Computed values

tetragonal NiRh2MgC (space group P4/mmm) was studied in MS1, where its formation energy equals -0.2 eV/atom. Within DFT-r2SCAN, hexagonal Al3Zn2Ba (space group P6/mmm) is found to have a formation energy of -0.2 eV/atom. Within DFT-HSE06, monoclinic InBaGe (space group C2/m) (remark: doubtful: it includes the strain energy of another functional's geometry) is found to have a formation energy of -0.6 eV/atom. Within DFT-r2SCAN, tetragonal ZnAuY4 (space group P4/mmm) is found to have a formation energy of -0.4 eV/atom. Within DFT (LDA), hexagonal OsY (space group P63/mmc) is found to have a formation energy of -0.1 eV/atom. Within DFT-HSE06, ilmenite-type CuVO3 (space group R-3) is found to have a formation energy of -1.8 eV/atom. Within DFT-HSE06, trigonal InZnTlCl6 (space group P312) is found to have a formation energy of -1.2 eV/atom. Within DFT-PBEsol, rhombohedral Ga4BAs4Sb (space group R3m) is found to have a formation energy of -0.1 eV/atom.